Calculated properties

compound; symmetry; case; functional; remark; result
TaO2F; Pmma, #51; -; HSE06; -; net magnetic moment μ 0.00 μ_B/atom
LiZnBO3; P-1, #2; -; HSE06; -; computed band-gap energy 5.75 eV
LiScAl6; Fm-3m, #225; -; isotropic Eliashberg theory in PBEsol; -; isotropic Eliashberg Tc 0.1 K
PdAu2O4; P4/m, #83; -; PBEsol; -; net magnetic moment μ 0.00 μ_B/atom
Rb2AgAuBr6; C2/m, #12; -; r2SCAN+rVV10; -; "volumetric mass density 4.97 g/cm³; formation energy ΔEcp relative to the most competing phases -10 meV per atom; E_coh 2.77 eV/atom"
ZrSiS; P4/nmm; -; r2SCAN+rVV10; -; "solar-weighted absorptance of a planar surface 54 %; −ε′/ε″ (633 nm) 0.00; reflectance at 633 nm 44 %; light transmittance τv of a layer of thickness 10 nm under daylight illumination 29 %; polarised reflectance contrast ΔR at 633 nm 2 points; intermediate principal plasma energy normalized to the largest 1"
TlCuHfSe3; Cmcm, #63; -; r2SCAN+rVV10; -; net magnetic moment μ 0.00 μ_B/atom
Cs2H(SH); P4mm, #99; -; r2SCAN+rVV10; -; average volume per atom 26.9 Å^3/atom
In3GaSn; P21/m, #11; wavelength: 633, thickness: 10; r2SCAN; -; "minimum plasma energy over polarizations 7.28 eV; intermediate principal plasma energy normalized to the largest 0.97; reflectance at 633 nm 86 %; −ε′/ε″ (633 nm) 1.83; L* 94; redness (a*) 1"
Li3MnCuAs2; P63mc, #186; -; r2SCAN; -; "energy separation to the next band at the valence band maximum 0.01 eV; minimum energy separation to the next conduction band for states near the CBM 0.00 eV; minimum VB1–VB2 splitting over states near the VBM 0.00 eV; splitting between the spin-up and spin-down conduction band minima 0.00 eV; splitting between the spin-up and spin-down valence band maxima 0.00 eV"
TcCdB4; Pbam, #55; -; a learned potential, at 300 K with vibrations, on a structure that the potential relaxed and DFT didn't; -; vibrationally corrected equilibrium volume at room temperature (machine learning interatomic potential) 10.08 Å^3/atom
ordered Rb0.5Na0.5SnP; P-6m2, #187; gap: HSE06, wavelength: 589, thickness: 500; r2SCAN with independent particles and HSE06's gap, where absorption reaches 1 per μm; -; photon energy at which the absorption coefficient reaches 1 μm⁻¹ 1.08 eV
Na2Pb5Sn; P4/mmm; -; isotropic Eliashberg theory in PBEsol; -; isotropic Eliashberg Tc 4.7 K
Cs2PdTeSe; Imm2, #44; -; HSE06; -; computed band-gap energy 1.63 eV
InTaSeS; P3m1, #156; -; r2SCAN; -; "volumetric mass density 7.54 g/cm³; formation energy ΔEcp relative to the most competing phases 5 meV per atom; E_coh 4.83 eV/atom; DOS(EF) 0.36 per eV per atom"
Li2CuSn2; I41/amd, #141; -; r2SCAN, from the optical spectrum; -; ħω_p (Drude) 5.07 eV
NaSnP; P63mc; -; r2SCAN+rVV10; -; formation energy from the elements -0.39 eV/atom
Rb2NaScI6; Fm-3m, #225; -; r2SCAN+rVV10; -; computed Eg^dir 2.53 eV
Na2SnI4; Cmcm, #63; -; HSE06; -; computed Eg^dir 2.07 eV
MgZr2CF4; R-3m; -; r2SCAN+rVV10; -; formation energy from the elements -2.95 eV/atom
InAsO4; I-4; -; a calculation of effective masses (r2SCAN on HSE06's structure, without spin-orbit coupling); -; "⟨mh*⟩ 10.22 m0; DOS effective mass of electrons mde 0.52 m0; minimum directional electron effective mass 0.50 m0; electron effective mass in the heaviest direction 0.55 m0; energy separation to the next conduction band at the CBM 5.00 eV; density of states effective mass of holes mdh 21.20 m0"
FeCu2Be3; P4/mmm; -; r2SCAN; -; "volumetric mass density 6.09 g/cm³; E_coh 4.07 eV/atom; DOS(EF) 0.298 per eV per atom"
NbO2F; Cc, #9; -; r2SCAN+rVV10; without LO-TO splitting; ω_max(Γ) 988 cm^-1
AgInTeS; I212121, #24; -; r2SCAN+rVV10; -; "volumetric mass density 5.59 g/cm³; formation energy ΔEcp relative to the most competing phases 44 meV per atom; E_coh 3.26 eV/atom"